compound & symmetry & system & method & remark & result \\
\hline
low-density amorphous InGaZnO$_{4}$ (5.24 g/cm³) & - & O atom (bonded to 4 In; 2.99 Å from the defect) at an O vacancy holding two H (charge 0; as two H on metals; the missing O was bonded to 2 In and 1 Ga; nearest metals Ga at 1.8 Å, In at 2.3 Å, In at 2.4 Å, Ga at 3.2 Å and Ga at 3.4 Å) & r2SCAN & not checked against measurements; a learned potential made the glass; with the core hole its sign may differ & initial-state O 1s binding-energy shift (relative to its element's mean in the defect-free film) 0.17 eV; initial-state O 1s binding-energy shift (relative to the same atom without the defect) 0.17 eV \\
211 MAX phase AlNb$_{2}$C & - & r2SCAN-relaxed structure & LAK + Boltzmann transport with a constant mean free path & the same calculation in r2SCAN missed its lab check; so anisotropic that a polycrystal's value can lie far from the mean & ordinary weak-field Hall coefficient at 295 K (negative if electron-like) (field along a) -3.69 ×10⁻¹⁰ m³/C; ordinary weak-field Hall coefficient at 295 K (negative if electron-like) (field along c) -1.34 ×10⁻¹⁰ m³/C; ordinary weak-field Hall coefficient at 295 K (negative if electron-like) (averaged over directions) -2.90 ×10⁻¹⁰ m³/C \\
amorphous In-Ga-Zn oxide (In:Ga:Zn = 2:1:2) & - & O atom (neighbours Ga at 1.85 Å (which has 4 O), Zn at 1.94 Å (4 O), In at 2.31 Å (7 O), In at 2.48 Å (6 O); 2.56 Å from the defect) at interstitial H (charge 0; as H on metal; nearest metals Zn at 1.7 Å, Zn at 2.8 Å, Ga at 2.9 Å, In at 3.2 Å and In at 3.3 Å) & r2SCAN & a learned potential made the glass; the structure isn't a minimum in HSE06; this form is never the stable one in HSE06 & net s spin on the atom (in its PAW sphere) 0.004 electrons; net p spin on the atom (in its PAW sphere) 0.092 electrons \\
monoclinic (P21/c) ZrO2 & - & clamped to the polar phase's (111) plane at -1% biaxial strain, in its own lowest orientation & r²SCAN+rVV10 & not checked against measurements; the monoclinic phase is strongly distorted & shortest edge of the pseudocubic cell 5.077 Å; middle edge of the pseudocubic cell 5.182 Å; longest edge of the pseudocubic cell 5.384 Å \\
α-cristobalite SiO$_{2}$(101) slab with 4.9 single Si–OH groups per square nanometer of surface & - & reaction O-H* + NbF5 → O-NbF4* + HF (first ligand exchange), calculated in a cell of 1.63 square nanometers & r²SCAN+rVV10 & - & highest occupied level of the slab (before the step, relative to vacuum) -8.31 eV; lowest unoccupied level of the slab (before the step, relative to vacuum) -1.59 eV; change in the cell's outward dipole (at the transition state, from the surface before the step) -0.44 e Å \\
unmodified HfO$_{2}$(001) in the monoclinic phase & - & ordered monolayer of the amine C4H11N (R-NH2 → RNH2*, R = butyl), coverage 2.53 molecules nm⁻², 2 per surface cell & rev-vdW-DF2 & this kind of calculation missed its lab check; includes a rearrangement of the surface & monolayer thickness (from the uncoated surface's top atom to the molecules', not counting H) 3.6 Å \\
amorphous TiO$_{2}$ film surface with an areal OH density of 4.1/nm² & - & reaction O-[C3H9Si]* + MoO2Cl2 → O-MoOCl2(O[C3H9Si])* at a full inhibitor layer of (dimethylamino)trimethylsilane (bound by SiMe3(NMe2) + H* → SiC3H9* + C2H7N; 3.4 per nm²), less one molecule per cell,, 1.46 nm² supercell, gas pressure 10 Pa & transition-state theory on r²SCAN+rVV10 & not checked against measurements; one patch of a glass that a learned potential made; with estimated vibrations & log10 of the prefactor of the reaction from the adsorbed state in s⁻¹ (400 °C) 13.2; log10 of the rate constant of the reaction from the adsorbed state in s⁻¹ (400 °C) 1.1 \\
scission of surface-bound CCHCHCCCH$_{2}$CH$_{2}$CO into surface-bound CH$_{2}$CH$_{2}$CCCHCHC and CO on Ir(211) & - & - & harmonic transition-state theory on rev-vdW-DF2 & this method missed its lab check on barriers & log10 of the forward rate constant in s⁻¹ (200 °C) 5.1; log10 of the forward rate constant in s⁻¹ (300 °C) 6.6; log10 of the forward rate constant in s⁻¹ (400 °C) 7.7; log10 of the backward rate constant in s⁻¹ (300 °C, per site at unit coverages) -0.4 \\
SiH3(NMe2) adsorbed on Si(100)-(2×1), with one F on each dimer atom & - & coverage 0.85 × 10¹⁴ cm⁻², molecular state & RPBE-D3//r²SCAN+rVV10 & not checked against measurements; at best metastable, as a reacted form is lower in r2SCAN+rVV10 & adsorption energy (negative if bound) -0.37 eV \\
reactant complex of the gas-phase oxygen transfer Ru(dmbd)(CO)2 + N2O → RuO(dmbd)(CO)2 + N2 & - & singlet; dmbd: 2,3-dimethylbutadiene & PW6B95-D3(BJ)//ωB97X-D3(BJ) & not checked against measurements & enthalpy at 298 K relative to the separated reactants -53.7 kJ/mol \\
HfOF$_{2}$ (amorphous) & - & reaction Hf* + F* + Hhfac(g) → Hf(hfac)* + HF(g) at a top Hf atom (originally bonded to 6 F), simulation cell with a 1.39 nm² cross-section parallel to the surface & HSE06-D3(BJ)//r²SCAN+rVV10 & not checked against measurements; a state may be metastable; one site of one small amorphous model & reaction energy of the ligand's uptake -0.31 eV \\
Σ51 (772)[1-10] symmetric tilt grain boundary in bcc Ta & - & - & PBEsol+SOC + Landauer transport & the same calculation in r2SCAN missed its lab check; may depend on the cell's size & specific resistance 0.761 fΩ m²; mean electron reflection probability 57.1 %; Landauer conductance per area 0.7503 ×10¹⁵ S/m² \\
Al$_{3}$Pd$_{2}$ & No. 164 & hop of a host Pd atom into an adjacent Pd vacancy, hop length 2.93 Å, hop vector (0.33, 0.67, -0.31) in units of the lattice vectors a, b, c & LAK + a wind-force scattering model & the same calculation in r2SCAN missed its lab check; its sign is often wrong in transition metals & electron-wind coefficient K, the wind's effective charge times the resistivity (negative if pushed along the electron flow) (current along the jump) -285 μΩ cm \\
Ru(0001) with a terrace F coverage of 1.0 nm⁻² & - & etch step *RuF4 + *F → RuF5(g) (the Ru is an adatom, and takes F from the terrace), simulation cell with a 1.01 nm² cross-section parallel to the surface & r²SCAN+rVV10 & other bonds change too & zero-point correction to the activation barrier 0.01 eV \\
β-Si$_{3}$N$_{4}$ & - & lithium in an interstitial position, defects of charge +1 at 1 × 10²⁰ cm⁻³, no scattering by free electrons or holes & HSE06 (partly with r²SCAN force constants) + T-matrix and Boltzmann transport & the same calculation in r2SCAN missed its lab check on dopants that give free carriers; the defect's scattering is probably a little low; this method makes the pure crystal's conductivity far too high; rough, as an atom is too loosely held to be harmonic & mean phonon-defect scattering rate from the force-constant change alone (2 THz) 0.096 ns⁻¹; mean phonon-defect scattering rate from the force-constant change alone (3 THz) 0.72 ns⁻¹; mean phonon-defect scattering rate from the force-constant change alone (4 THz) 1.3 ns⁻¹; mean phonon-defect scattering rate from the force-constant change alone (6 THz) 12 ns⁻¹; mean phonon-defect scattering rate from the force-constant change alone (8 THz) 36 ns⁻¹; mean phonon-defect scattering rate from the force-constant change alone (12 THz) 28 ns⁻¹ \\
the gas-phase dissociative ionization e⁻ + CF3C≡CH → CF3 + C2H⁺ + 2 e⁻ & - & parent molecule: 3,3,3-trifluoropropyne & r²SCAN-D4//ωB97X-D3(BJ) & - & thermochemical threshold energy at 0 K 16.44 eV \\
the aqueous cleavage of the Si-O bond of Si(OH)3-OSi(OH)3 (a cluster model of SiO2) by water (helped by F⁻) & - & 3 further explicit waters, etchant at 1 mol/L, associative path & PBE0-D3(BJ)/SMD//B3LYP-D4 & this method missed its lab check & Gibbs energy barrier at 25 °C (largest rise from the reactants or any minimum reached first) 72.0 kJ/mol; log10 of the Eyring rate per bond in s⁻¹ (25 °C, 1 mol/L of etchant) 0.2 \\
p(2×1)-O/Mo(110) (0.5 ML, threefold hollow) & - & C atom (bonded to 2 H and 2 C; 1.9 Å above the adsorbate-free surface's top heavy atom) of intact adsorbed 3-hexyne, adsorbed at a surface density of 0.89 × 10¹⁴ per cm² & r²SCAN on r²SCAN+rVV10 geometries & a bond of the surface opens & Bader charge of C (ground state) 0.06 e; Bader charge of C (with the core hole, counting its charge) -1.05 e; adsorbate's gain of Bader electrons with the core hole (which overstates the charge transfer) 0.57 \\
amorphous In-Ga-Zn oxide (In:Ga:Zn = 1:3:6) & - & O vacancy holding one H (charge 0; as H on metal; the missing O was bonded to 4 Zn; nearest metals Zn at 2.0 Å, Zn at 2.0 Å, Zn at 2.0 Å, Zn at 2.2 Å and Zn at 3.2 Å) & LAK on r²SCAN geometries & not checked against measurements; a learned potential made the glass; it may ionize in a larger cell; this form is never the stable one in HSE06 & standard deviation of the whole ESR pattern from In, Ga and H hyperfine splittings 2.8 mT; standard deviation of the whole ESR pattern from In, Ga and H hyperfine splittings (without the nucleus that adds most) 2.0 mT; participation ratio of the spin (as a share of a cell of about 150 atoms) 0.048 \\
AlN (01$\bar{1}$2) surface & No. 186 & wurtzite structure, 18.3 Å slab, relaxed in the 1×1 cell, a corrugated cut whose sides interlock by 0.61 Å, with N outermost on both sides, on one of the slab's two faces, for the N atom 1.22 Å below the outermost atom & r2SCAN & may depend on the slab's thickness & outward displacement from the bulk site -0.02 Å; lateral displacement from the bulk site 0.32 Å; Bader charge -2.17 e; shortest N-Al distance 1.837 Å; atomic magnetic moment 0.18 μB \\
titanium-doped wurtzite Zn$_{0.67}$Mg$_{0.33}$O (2.08% of the cation sites) with 2.08% compensating cation vacancies & - & single-domain, fully relaxed Zn$_{30}$Mg$_{16}$TiO$_{48}$ supercell, one special quasi-random structure & r²SCAN+rVV10 & - & clamped-ion piezoelectric constant e33 -0.47 C/m²; internal-strain part of the piezoelectric constant e33 1.96 C/m²; clamped-ion elastic constant C33 284 GPa \\
bare Co(0001) & - & reaction HfCl4 → HfCl3* + Cl* at a full inhibitor layer of bis(dimethylamino)dimethylsilane (bound by SiMe2(NMe2)2 → SiC6H17N2* + ½ H2; 0.7 per nm²), 1.47 nm² cell, gas at 10 Pa & transition-state theory on optB88-vdW//r²SCAN+rVV10 & not checked against measurements; the product can fall back, so it assumes a further step that takes 1 s; with estimated vibrations & log10 of the net rate per site in s⁻¹, ignoring competing reactions (150 °C) 1.4; log10 of the net rate per site in s⁻¹, ignoring competing reactions (250 °C) 1.3; log10 of the net rate per site in s⁻¹, ignoring competing reactions (350 °C) 1.3 \\
a free-standing (001) film of 6 cation layers cut from polar orthorhombic (Pca21) HfO2 & - & polar axis c, 1×2 cell, with 2 × (OH⁻ added on the positive face and H⁺ added on the negative face), doped with 1 Be for Hf and 1 O vacancy per 52 Å² cell, dopants in the middle layers & PBEsol on r²SCAN+rVV10 geometries & not checked against measurements; the doped film is only metastable & solution energy (taking up wurtzite BeO and giving off monoclinic HfO2) 1.973 eV per Be \\
amorphous oxide of In and Ga in the atomic ratio 1:5 & - & O atom (bonded to 2 In and 2 Ga; 3.19 Å from the defect) at an O vacancy (charge 0; the missing O was bonded to 3 Ga; nearest metals Ga at 1.4 Å, Ga at 1.5 Å, Ga at 2.3 Å, Ga at 2.7 Å and Ga at 3.4 Å) & LAK on r²SCAN geometries & such values missed their lab check; a learned potential made the glass; includes a lasting rearrangement of the glass & quadrupole coupling C_Q of ¹⁷O -1.72 MHz \\
wurtzite GaN & P63mc & Mn on Ga's site, charge -1, 5 unpaired electrons, no free-carrier scattering, 1e20 defects/cm³, averaged over directions & r²SCAN + T-matrix and Boltzmann transport & this method missed its lab check on dopants that give free carriers; leaves out scattering by the defect's spin or reorientation & lattice thermal conductivity at 300 K (with only the defect's mass change) 220 W/(m K) \\
single Mo adatom on the Cu(100) surface whose outermost layer is one-quarter In & - & - & RPBE & the same calculation in r2SCAN+rVV10 missed its lab check on metal adatoms; the adatom is metastable, as it's lower once it enters or rearranges the surface; the adatom is partly embedded, or the surface buckles under it; functionals disagree on its spin; the added element's arrangement is assumed & adsorption energy from the free atom (negative if bound) -2.079 eV \\
V_O with added H near the a-HfO$_{2}$/a-InGaZn$_{4}$O$_{7}$ interface & - & depth in a-InGaZn$_{4}$O$_{7}$ = 6.7 Å, relative to interface 1 & HSE06 & one site in one model & net spin moment (charge state +1) 0.00 μB; length of the H atom's shortest bond, to Ga (charge state +1) 1.587 Å; intrinsic atomic orbital (IAO) charge of the H atom (charge state +1) -0.21 e \\
H$_{3}$PO$_{4}$-assisted hydrolysis of the Si–N bond in the silicon nitride cluster model Si(NHSiH$_{3}$)F$_{2}$-NHSiH$_{3}$ in aqueous solution & - & with 3 extra explicit water molecules and 1 M etchant, via an associative route & ωB97M-V/SMD//B3LYP-D4 & this method missed its lab check & electronic energy of the sixth intermediate relative to the separated reactants (adduct) -71.2 kJ/mol; electronic energy of the seventh transition state relative to the separated reactants (H transfer) -39.8 kJ/mol; electronic energy of the seventh intermediate relative to the separated reactants (adduct) -75.0 kJ/mol; electronic energy of the eighth transition state relative to the separated reactants (Si-N breaks) -44.9 kJ/mol; electronic energy of the product complex relative to the separated reactants -115.1 kJ/mol \\
a-In–Ga–Zn–O with cation ratio In:Ga:Zn = 3:1:1 & - & O atom (bonded to 1 In and 2 Ga; 3.60 Å from the defect) at interstitial H (charge +1; as a hydroxyl; nearest metals Ga at 2.4 Å, Zn at 2.7 Å, Zn at 2.8 Å, Zn at 2.9 Å and Ga at 3.0 Å) & HSE06 on r²SCAN geometries & such values missed their lab check; a learned potential made the glass & quadrupole coupling C_Q of ¹⁷O 5.25 MHz \\
amorphous Al$_{2}$O$_{3}$ film surface with an areal OH density of 7.2/nm² & - & reaction [C6H5N]H* + AlMe2(OiPr) → [C6H5N]AlMe(OiPr)* + CH4 (AlMe2(OiPr) = isopropoxodimethylaluminium) at a full inhibitor layer of aniline (bound by aniline + OH* → C6H6N* + H2O; 4.5 per nm²), less one molecule per cell,, 1.11 nm² supercell, gas pressure 10 Pa & transition-state theory on optB88-vdW//r²SCAN+rVV10 & not checked against measurements; one patch of a glass that a learned potential made; the slab has a lower form; with estimated vibrations & log10 of the net rate per site in s⁻¹, ignoring competing reactions (150 °C) -4.7; log10 of the net rate per site in s⁻¹, ignoring competing reactions (250 °C) -4.9; log10 of the net rate per site in s⁻¹, ignoring competing reactions (350 °C) -5.1 \\
regular near-interface Ge-Ge bond in a nitrided-GeO$_{2}$/Ge(001) stack & - & 1.1 Å into the Ge from interface 2, total charge 0, reaction: among the atoms of Ge-Ge + HF, a step that breaks Ge-Ge and F-H and forms Ge-H, Ge-H and Ge-F & r2SCAN & one path at one site in one model; not checked against measurements & energy of the initial state relative to the neutral site alone and HF in the gas -0.03 eV; energy of the final state relative to the neutral site alone and HF in the gas 0.53 eV \\
initially bare CoSi2(111), ending in a Si-Co-Si trilayer, after adsorbing 0.9 H per nm² & - & reaction H(g) → H(surface), simulation cell with a 1.10 nm² cross-section parallel to the surface & RPBE//r²SCAN+rVV10 & not checked against measurements & mean reaction energy (from zero up to this coverage) -2.68 eV \\